Calculated properties

Pd2Au16In9 (Cm), far pair
functional: r2SCAN
shortest distance between the two Pd atoms: 4.619 Å

Ni7PdPt8 (No. 69), close pair
functional: r2SCAN
shortest distance between the two Pd atoms: 2.759 Å